First-principles data

| Formula | Symmetry | Case | Method | Remark | Result | experiment |
|---|---|---|---|---|---|---|
| La3Rh7Au2 | C2/m | neutral La-on-Au antisite, 36-atom cell | HSE06 hybrid DFT | - | N(E) within ~0.4 eV of E<sub>F</sub> 0.466 states/eV per atom | - |
| GaAl<sub>3</sub>As<sub>4</sub> | #160 | lead on the aluminum site (site 4 of 6), substituted fraction x = 1/18 | r2SCAN meta-GGA | doubtful | net spin magnetic moment per cell 0.250 μ_B; largest atomic spin magnetic moment 0.027 μ_B | - |
| K<sub>2</sub>VBr<sub>6</sub> | #225 | - | DFT (PBEsol) | - | N(E) within ~0.4 eV of E<sub>F</sub> 0.438 states/eV per atom; spin polarization near the Fermi level 95.50 %; largest atomic spin magnetic moment 1.058 μ_B | - |
| La<sub>2</sub>ScAg | #99 | neutral antisite silver on the scandium sublattice, calculated in a cell of 32 atoms | r2SCAN meta-GGA | - | average nearest-neighbor outward relaxation at the defect site -0.123 Å; maximum host-atom displacement 0.287 Å | - |
| Cr<sub>8</sub>Rh | #139 | - | r2SCAN meta-GGA | - | cell length a 8.594 Å; c 2.849 Å | - |
| Cu<sub>3</sub>AgCd<sub>2</sub>Si<sub>2</sub>Te<sub>8</sub> | #5 | - | HSEsol | doubtful: it includes the strain energy of another functional's geometry | enthalpy of mixing ΔH<sub>mix</sub> from the I-42m end members Cu<sub>2</sub>CdSiTe<sub>4</sub> and Ag<sub>2</sub>CdSiTe<sub>4</sub> 3.402 meV per atom | - |
| Ga6Al2N5As3 | P1 | neutral Al vacancy (next to 2 N), 32-atom cell | SOGGA | - | N(E) within ~0.4 eV of E<sub>F</sub> 0.104 states/eV per atom | - |
| Sc<sub>3</sub>Zr | #187 | (11-20) surface, 6.5 Å slab | DFT-LDA | - | workfunction 3.2 eV | - |
| HgS | Cmc21 | - | DFT (PBEsol) | - | polycrystalline shear modulus in the Voigt-Reuss-Hill approximation 15.76 GPa; Hill-averaged Young's modulus 43.47 GPa; Voigt-Reuss-Hill Poisson ratio ν<sub>VRH</sub> 0.379; longitudinal acoustic velocity (polycrystalline average) 3.259 km/s; polycrystalline transverse sound velocity 1.439 km/s; elastic-constant Debye temperature T<sub>D</sub> 164.6 K | HgS (cinnabar, P3121): longitudinal speed of sound 2.4 km/s, transverse speed of sound 1.27 km/s; HgS (phase not stated): Debye temperature 152 K (calorimetric, extrapolated to 0 K) |
| SrPt<sub>2</sub>CuGa | #119 | cadmium on the copper site, substituted fraction x = 1/5 | DFT (PBEsol) | - | substitution energy -0.2 eV | - |
| Mg<sub>2</sub>Cd<sub>3</sub>Zn<sub>3</sub>O<sub>8</sub> | #6 | neutral oxygen vacancy (site 2 of 8), 32-atom host supercell, chemical potentials taken from the elemental phases | SevenNet-l3i5 (machine-learned potential) | - | defect formation enthalpy ΔH<sub>f</sub> 3.4 eV | - |
| TiAuAl | #107 | (110) surface, 8.3 Å slab | v2-sregTM | - | calculated E<sub>g</sub> 0.0 eV | - |
| Mn<sub>2</sub>Co<sub>3</sub>Al | #65 | (010) surface, 11.9 Å slab | PET-OMat-S (machine-learned potential) | - | surface formation energy 2.6 J m-2 | - |
| tricopper silicide | #221 | - | r2SCAN+rVV10 | - | calculated E<sub>g</sub> 0.0 eV | - |
| BaZn<sub>3</sub>Ga | #107 | neutral zinc vacancy (4-fold site), calculated in a cell of 25 atoms | r2SCAN meta-GGA | - | average nearest-neighbor outward relaxation at the defect site 0.069 Å; maximum host-atom displacement 0.300 Å | - |
| In<sub>4</sub>Al<sub>4</sub>P<sub>5</sub>Sb<sub>3</sub> | #6 | - | r2SCAN+SOC | - | calculated widest band gap in the vicinity of the Fermi level 0.547 eV; calculated energy gap between occupied and unoccupied states 0.547 eV | - |
| strontium pyrotantalate | #12 | - | MACE-MPA-0 (machine-learned potential) | - | polycrystalline shear modulus in the Voigt-Reuss-Hill approximation 21.69 GPa; Hill-averaged Young's modulus 59.33 GPa; Voigt-Reuss-Hill Poisson ratio ν<sub>VRH</sub> 0.368; longitudinal acoustic velocity (polycrystalline average) 4.406 km/s; polycrystalline transverse sound velocity 2.014 km/s; elastic-constant Debye temperature T<sub>D</sub> 256.3 K | - |
| MgRhIn<sub>2</sub> | #63 | (001) surface, 16.8 Å slab | r2SCAN meta-GGA | - | N(E) within ~0.2 eV of E<sub>F</sub> 0.475 states/eV per atom | - |
| Sc2MnRh3 | Cmmm | (100) surface, 8.7 Å film | DFT (PBEsol) | - | N(E) within ~0.2 eV of E<sub>F</sub> 0.583 states/eV per atom; spin polarization near the Fermi level -10.94 %; largest atomic spin magnetic moment 4.009 μ_B | - |
| LiCuIn<sub>4</sub>As<sub>2</sub>S<sub>4</sub> | #31 | - | DFT (PBEsol) | - | calculated E<sub>g</sub> 0.0 eV | - |
| Fe<sub>2</sub>Bi<sub>3</sub>SbF<sub>16</sub> | #8 | - | DFT (PBEsol) | - | largest atomic spin magnetic moment 3.441 μ_B; enthalpy of mixing ΔH<sub>mix</sub> from the C2/m end members FeBi<sub>2</sub>F<sub>8</sub> and FeSb<sub>2</sub>F<sub>8</sub> 5.889 meV per atom | - |
| La2AgCu | Pmc21 | (110) surface, 3.7 Å film | BEEF-vdW | - | workfunction 3.6 eV | - |
| HoVO4 | I41/amd | - | r2SCAN meta-GGA | - | largest atomic spin magnetic moment 3.889 μ_B | - |
| RuIr<sub>4</sub>Co<sub>3</sub> | #123 | - | r2SCAN+rVV10 | - | net spin moment 0.9 Bohr magnetons per atom | - |